According to DFT-r2SCAN, SrZrSi2O7 in No. 14 has an ωLO,max of 1118 cm⁻¹.

At the PBEsol+U level, MnCrV4O12 in P1 shows an ωLO,max of 968 cm⁻¹.

According to DFT-r2SCAN, gamma-Ca2SiO4 in Pnma has an ωLO,max of 1014 cm⁻¹.

According to r2SCAN+U and HSE06, nickel tellurite in No. 62 has an ωLO,max of 728 cm⁻¹.

According to DFT-r2SCAN, BaTe3O8 in C2/c has an ωLO,max of 779 cm⁻¹.

According to DFT-r2SCAN, HfZr2Pt4Sb4 in No. 121 has an ωLO,max of 231 cm⁻¹.

At the r2SCAN and r2SCAN+rVV10 level, Ba2Ca2BiSbS in No. 107 shows an ωLO,max of 398 cm⁻¹.

According to DFT-r2SCAN, MgSn2O5 in Cmcm has an ωLO,max of 766 cm⁻¹.

At the DFT-r2SCAN level, Ba2SrIn2O6 in No. 139 shows an ωLO,max of 635 cm⁻¹.

At the r2SCAN+U and HSE06 level, MgNiO2 in No. 141 shows an ωLO,max of 666 cm⁻¹.

At the DFT-r2SCAN level, Bi3Ga5O12 in No. 230 shows an ωLO,max of 671 cm⁻¹.

At the DFT-r2SCAN level, DySCl in P21/c shows an ωLO,max of 352 cm⁻¹.